r²SCAN run on B2 TbAl finished: bulk modulus K = 67 GPa
HSE06 run on triclinic tin tungsten molybdenum oxide SnWMo₂O₈ (#2) (remark: without scattering by spins) finished: lattice thermal conductivity κa at 300 K (Boltzmann transport, HSE06 hybrid functional) = 22.56 W/m·K, b-axis lattice thermal conductivity at 300 K (HSE06, phonon BTE) = 20.59 W/m·K, c-axis lattice thermal conductivity at 300 K from the Boltzmann transport equation with HSE06 = 22.94 W/m·K, isotropic average of κl at 300 K in the absence of isotopic disorder (HSE06 Boltzmann transport calculation) = 21.59 W/m·K, lattice thermal conductivity (LTC) along the highest-LTC direction, HSE06-BTE, 300 K = 24.15 W/m·K
AMSET without the carriers' screening of phonons (r²SCAN's bands fitted to HSE06's, with spin-orbit coupling) run on inverse perovskite LiBaH₃, temperature: 900, bands: hse06, carriers: holes, doping: 19 finished: AMSET-predicted Seebeck coefficient α at nh = 10¹⁹ cm⁻³ and T = 900 K = 366 uV/K, p-type PF_max (AMSET, 900 K) = 8.3 μW/(cm K²), AMSET best-axis power factor S²σ at optimal hole doping at 900 K = 8.3 μW/(cm K²), best-to-worst-axis S²σ ratio at 900 K from AMSET, at the hole concentration that maximises the best-axis S²σ = 1.0, maximum p-type thermoelectric figure of merit at 900 K (assumed κL) = 0.56
r²SCANh run on orthorhombic gallium tantalum nitride GaTa₃N₆ (#36) finished: ΔHf = -1.01 eV/atom
r²SCAN run on orthorhombic SrAg₂SiSe₄ (#23) finished: bulk modulus K = 42 GPa
PBEsol run on monoclinic gallium oxide Ga₃O₄ (#12), compare: mixture finished: PBEsol band gap = 2.12 eV
Boltzmann equation in the hybrid HSE06 run on trigonal NaGa₃N₃H (#156), temperature: 300 finished: HSE06-BTE ⟨κl⟩ at 300 K = 31.93 W/m·K, κL along the lowest-κ direction at 300 K (HSE06, BTE) = 6.62 W/m·K, κph anisotropy ratio (max/min, 300 K, HSE06-BTE) = 6.74, avg. phonon linewidth/frequency (300 K, BTE, HSE06) = 0.61 %, κC/(κP + κC) at 300 K (phonon BTE, HSE06) = 0.32 %
PBEsol run on rhombohedral CuSbTeSe (#160) (remark: without spin-orbit coupling) finished: computed band-gap energy = 0.12 eV
r²SCAN run on rhombohedral Rb-Au-In compound Rb₈AuIn₁₁ (#167) finished: calculated density = 4.40 g/cm^3, energy relative to competing phases = -4 meV per atom, atomization energy per atom = 2.08 eV/atom
Boltzmann equation in PBEsol run on tetragonal magnesium mercury zinc telluride MgHg₂ZnTe₄ (#121), temperature: 300 finished: PBEsol-BTE ⟨κ_lat⟩ at 300 K = 1.43 W/m·K, lattice thermal conductivity along the least conductive direction at 300 K (BTE, PBEsol) = 1.09 W/m·K, lattice thermal conductivity anisotropy κ_max/κ_min at 300 K (PBEsol, BTE) = 1.45, phonon ⟨Γ/ω⟩ at 300 K (PBEsol, BTE) = 3.47 %, relative contribution of phonon coherences to the lattice thermal conductivity at 300 K (BTE, PBEsol) = 5.07 %
r²SCAN run on rhombohedral LaGa(BO₃)₂ (#148) finished: volume per atom = 11.0 A^3/atom
MPB, on r²SCAN with the gap of HSE06 run on indium phosphide InP finished: minimum center-to-center spacing of two waveguides at a wavelength of 1550 nm = 1208 nm
r²SCAN+rVV10 run on trigonal calcium hafnium tin nitride Ca₃HfSn₂N₆ (#164) finished: shear modulus μ = 119 GPa, E = 288 GPa
HSE06 run on trigonal cesium iron aluminum hydride CsFeAlH₆ (#164) finished: computed direct band gap = 3.86 eV, computed band gap in the presence of spin-orbit coupling = 3.84 eV
r²SCAN run on rhombohedral ScTi₂W₂MoC₆ (#160) finished: calculated density = 8.98 g/cm^3, energy relative to competing phases = 33 meV per atom, atomization energy per atom = 7.26 eV/atom, density of states at the Fermi energy = 0.23 per eV per atom
r²SCAN run on Sc4MgB4ON2 (R-3m) finished: volume per atom = 10.9 A^3/atom
Boltzmann transport at a constant relaxation time (r²SCAN's bands fitted to HSE06's, with spin-orbit coupling) run on cubic calcium cadmium oxide CaCdO₂ (#227), temperature: 600, bands: hse06, doping: 21 finished: maximum p-type power factor at 600 K (τ = 10 fs) = 93.6 μW/(cm K²), (S²σ)_max for hole doping along the highest-PF axis (CRTA, τ = 10 fs, T = 600 K) = 93.6 μW/(cm K²), best-to-worst-axis S²σ ratio at 600 K, at the hole concentration that maximizes the best-axis S²σ = 1.0
Boltzmann equation in r²SCAN+rVV10 run on CsGd2AgS4 (Cmcm) (remark: without scattering by spins) finished: κL,max/κL,min at 300 K (r2SCAN, BTE) = 1.63, worst-direction phonon thermal conductivity kph at 300 K (Boltzmann transport, r2SCAN) = 1.92 W/m·K, average lattice thermal conductivity at 300 K (r2SCAN+rVV10) = 2.34 W/m·K
HSEsol run on triclinic Rb₄LiSn₈TeBr₁₉ (#1) finished: high-frequency dielectric constant ε∞ = 4.69, minimum optical phonon frequency at q = 0 = 19 1/cm, highest Γ-point phonon frequency including LO–TO splitting = 334 1/cm
Boltzmann equation in PET-MAD, on a structure that the potential relaxed and DFT didn't run on rhombohedral lanthanum iron iridium antimonide LaFe₃IrSb₁₂ (#148), temperature: 300 finished: off-diagonal share of the lattice thermal conductivity at 300 K in an MLIP-based BTE calculation = 11.00 %, MLIP-BTE ratio of four-phonon to total scattering for heat-conducting modes at T = 300 K = 11.0 %, phonon mean free path at 50% cumulative lattice thermal conductivity at 300 K (BTE, machine-learning potential) = 12.1 nm, MLIP lattice thermal conductivity in the a direction at 300 K from the phonon BTE = 1.56 W/m·K, MLIP-BTE κl ∥ b at 300 K = 1.56 W/m·K, κL,c(300 K) from MLIP + phonon BTE = 1.91 W/m·K
r²SCAN+rVV10 run on monoclinic GeVO₄F (#11) finished: shear modulus μ = 38 GPa, E = 98 GPa
r²SCAN run on orthorhombic magnesium chromium tin nitride Mg₇CrSn₄N₁₂ (#31), (120) facet, spin polarization neglected finished: surface formation energy = 1.58 J/m^2
AMSET (on HSE06's bands) run on monoclinic As₂TeSe₂ (#12) finished: electron mobility in the photodiode = 179.5 cm²/(V s), mobility μp of holes in the photodiode material = 51.7 cm²/(V s)
r²SCAN run on monoclinic La₂TiNbO₃N₃ (#6), (010) facet (remark: may be polar) finished: surface formation energy = 1.55 J/m^2
r²SCAN+D4, with independent particles run on rhombohedral Hf₄AsN₄Br₂ (#160) finished: extinction coefficient k of the film at 248 nm = 1.43, real part of the film's complex refractive index at 248 nm = 2.82
r²SCAN run on orthorhombic strontium indium oxide SrIn₂O₄ (#63), (130) facet finished: surface formation energy = 0.82 J/m^2
r²SCAN+D3 run on trigonal Rh-Pt compound RhPt₂ (#164) finished: volume per atom = 14.7 A^3/atom
PBEsol run on tetragonal Ni-Ru-Al compound NiRuAl₂ (#123) finished: phonon-limited electrical resistivity at 300 K in the lowest-resistivity direction = 4.11 μΩ cm, ρ_max/ρ_min over crystal directions = 1.24, electron-phonon resistivity at 77 K in the Ziman approximation = 0.42 μΩ cm, relative temperature coefficient of the electron-phonon resistivity, d(ln ρ)/dT, at 300 K = 0.400 % per K, Drude relaxation time at 300 K = 48.8 fs, DFT-PBEsol intraband plasma frequency = 4.78 eV
r²SCAN run on tetragonal ordered Ga₀.₇₅Al₀.₂₅ (#136) finished: total magnetic moment per atom = 0.00 μB/atom
HSE06 run on O3-NaScO₂ finished: total magnetic moment per atom = 0.00 μB/atom
r²SCAN run on trigonal Ca-Rh-In compound Ca₃Rh₅In (#164) finished: volume per atom = 18.6 A^3/atom
r²SCAN run on Sr4Zr3O10 (Pbca) finished: bulk modulus K = 144 GPa